Q: What does r2SCAN give for B19 RhMo (+3% [100]/[001] shear strain)?
A: The calculated band gap is 0.00 eV.
Experimentally, unstrained RhMo (phase not stated) has a band gap of 0 eV (a metal, no gap).

Task: estimate the r2SCAN result for HgSiS (space group Pmn2$_{1}$, no. 31).
Answer: calculated band gap 0.15 eV

Q: What does r2SCAN give for TiO2(B) (space group C2/m) (+1.5% shear strain between [001] and [010])?
A: The calculated band gap is 3.20 eV.
Experiment gives TiO2 (TiO2 (B), C2/m) a band gap of 3.0 eV (n-type).

Task: estimate the r2SCAN result for KClF$_{6}$ (space group R$\bar{3}$, no. 148) (under uniaxial strain of +2.25% in the [11$\bar{2}$0] direction).
Answer: lattice constant c 7.087 Å, density 2.749 g/cm³, mean distance to the nearest neighbour 1.927 Å, shortest distance from F to its first shell of neighbours 1.795 Å, longest distance from F to its first shell of neighbours 1.797 Å and mean transverse strain -0.462 %

Q: What does PET-OMAD-S (machine-learned potential) give for Ir$_{3}$NaB (space group P6/mmm, no. 191) (remark: without LO-TO splitting)?
A: The highest zone-center phonon frequency is 674 cm-1.

Task: estimate the PBEsol on HSE06 bands+SOC result for YSc2InN4 (space group Cmmm).
Answer: electron mobility at 300 K (mean over directions) 222.0 cm²/(V s), electron mobility at 300 K (in the strained plane, on average) 182.2 cm²/(V s) and electron mobility at 300 K (normal to the strained plane) 301.7 cm²/(V s)

Q: What does MACE-MPA-0 (machine-learned potential) give for IrNi (space group Pmmn) (remark: without LO-TO splitting)?
A: The highest zone-center phonon frequency is 212 cm-1.

Q: What does HSE06 give for TaVNbRu (space group P4mm)?
A: The volume is 15.5 Å³/atom.